DFT results

Q: What does HSE06 give for monoclinic ScN3O9 (space group P21/c)?
A: The computed band gap is 5.14 eV.

Q: What does r²SCAN give for Sc2FeAl3 (space group P63/mmc)?
A: The nearest-neighbour bond length d(Fe–Al) is 2.60 angstrom and the nearest-neighbour bond length d(Sc–Al) is 3.01 angstrom.

Q: What does HSE06 give for tetragonal AgBaSeF (space group P4/nmm)?
A: The computed minimum direct band gap is 2.27 eV and the computed SOC-corrected band gap is 2.19 eV.

Task: estimate the r²SCAN result for Li2BiS3 (space group P-1).
Answer: formation energy -0.90 eV atom⁻¹

Task: estimate the r2SCAN+rVV10 result for Sr3Sn2As4 (space group C2/c).
Answer: shear modulus 25.8 GPa, Young modulus 64.5 GPa, lateral contraction ratio ν 0.25, ρ 4.93 g cm⁻³, bulk modulus 42.6 GPa and universal elastic anisotropy (AU) 0.49

Q: What does r²SCAN give for tetragonal MgSc2Y3 (space group P4/mmm)?
A: The average atomic basin volume of yttrium from Bader analysis is 25.7 Å^3, the average atomic basin volume of scandium from Bader analysis is 32.4 Å^3 and the average atomic basin volume of magnesium from Bader analysis is 30.6 Å^3.

Q: What does r²SCAN give for monoclinic In3RhMg3 (space group C2/m)?
A: The computed band gap is 0.00 eV.

Task: estimate the r²SCAN result for orthorhombic AuPt2Ca6 (space group Immm).
Answer: shear modulus 16.2 GPa, Young modulus 43.1 GPa, lateral contraction ratio ν 0.34, ρ 5.30 g cm⁻³, bulk modulus 43.7 GPa and universal elastic anisotropy (AU) 2.6

Q: What does r²SCAN give for tetragonal Ru2FeMn (space group P4/mmm)?
A: The elastic stiffness constant C11 is 387 GPa, the elastic stiffness constant C12 is 81.3 GPa, the elastic stiffness constant C13 is 184 GPa, the elastic stiffness constant C33 is 281 GPa, the elastic stiffness constant C44 is 159 GPa and the elastic stiffness constant C66 is 58.5 GPa.

Q: What does r²SCAN give for tetragonal LuAgRb2F6 (space group I4/m)?
A: The Bader partial charge averaged over Rb sites is 0.91 e, the Bader partial charge averaged over Ag sites is 0.79 e, the Bader partial charge averaged over Lu sites is 2.31 e and the Bader partial charge averaged over F sites is -0.82 e.

Task: estimate the r²SCAN result for cubic Rh3Mg3Si8 (space group F-43m).
Answer: wavelength at the reflectance minimum 520 nm and reflectance at the local minimum of the reflection spectrum 42 %

Q: What does r²SCAN give for monoclinic K4PdP2O8 (space group C2/m)?
A: The Bader partial charge averaged over K sites is 0.87 e, the Bader partial charge averaged over Pd sites is 0.81 e, the Bader partial charge averaged over P sites is 3.83 e and the Bader partial charge averaged over O sites is -1.49 e.

Q: What does r²SCAN give for monoclinic SnCuMg2 (space group P21/m)?
A: The bulk modulus B is 60 GPa.

Q: What does r²SCAN give for tetragonal PdRhCaP2 (space group I-4m2)?
A: The CIELAB lightness is 73, the CIELAB red-green coordinate a* is 5, the CIE b* is 2 and the chroma C* is 6.

Q: What does r²SCAN give for orthorhombic Pt2Ni3Fe3 (space group Pmmm)?
A: The magnetisation μ0M is 1.45 T and the Fermi-level spin polarization is -44 %.

Q: What does r²SCAN give for orthorhombic In5PtPdCa (space group Imm2)?
A: The shear modulus is 27.3 GPa, the Young modulus is 72.7 GPa, the lateral contraction ratio ν is 0.33, the ρ is 8.28 g cm⁻³, the bulk modulus is 69.8 GPa and the universal elastic anisotropy (AU) is 0.22.

Q: What does r²SCAN give for YHfFe4 (space group F-43m)?
A: The elastic stiffness constant C11 is 205 GPa, the elastic stiffness constant C12 is 83.7 GPa and the elastic stiffness constant C44 is 80.4 GPa.

Task: estimate the r²SCAN result for TiMnSi2 (space group Pbam).
Answer: bulk modulus B 156 GPa

Q: What does r²SCAN give for Ti4ZnAlO2 (space group P-6m2)?
A: The free-carrier plasma frequency is 2.03 eV, the root-mean-square Fermi velocity is 2.45 ×10⁵ m/s, the product of resistivity and mean free path is 30.6 ×10⁻¹⁶ Ω m², the ħω_p,min is 1.46 eV, the ωp,max is 2.26 eV and the ρλ along the most favorable axis is 25.0 ×10⁻¹⁶ Ω m².

Task: estimate the r2SCAN+U result for triclinic Mn2CaO4 (space group P-1).
Answer: density of states effective mass for electrons 2.5 m₀, effective density of states at the conduction band edge at 300 K 9.9e+19 cm^-3, separation between the lowest conduction band and the next one of the same spin 1.59 eV, hole effective mass mh* 3.3 m₀, valence band DOS mass 7.3 m₀ and valence band effective density of states Nv at 300 K 4.9e+20 cm^-3

Task: estimate the r2SCAN+rVV10 result for monoclinic GaNaTeSe (space group Cc).
Answer: average atomic basin volume of sodium from Bader analysis 10.7 Å^3, average atomic basin volume of gallium from Bader analysis 16.0 Å^3, average atomic basin volume of tellurium from Bader analysis 48.5 Å^3 and average atomic basin volume of selenium from Bader analysis 39.6 Å^3

Task: estimate the r²SCAN result for La3Rh2Ga3 (space group C2/m).
Answer: La 5d contribution to N(EF) in states per eV per La atom 0.46, La 4f contribution to N(EF) in states per eV per La atom 0.085, Rh 4d contribution to N(EF) in states per eV per Rh atom 0.23, Ga 4s contribution to N(EF) in states per eV per Ga atom 0.027 and Ga 4p contribution to N(EF) in states per eV per Ga atom 0.43

Task: estimate the r2SCAN+U+rVV10 result for triclinic AuFe2TlBr8 (space group P-1).
Answer: energy above the convex hull 93 meV atom⁻¹, ρ 4.95 g cm⁻³ and formation energy E_f calculated with spin–orbit coupling (SOC) -0.543 eV atom⁻¹

Task: estimate the HSE06 result for HgInZrI6 (space group P312).
Answer: max. abs. magnetic moment per In atom (within atomic spheres) 0.24 μ_B and max. abs. magnetic moment per Zr atom (within atomic spheres) 0.20 μ_B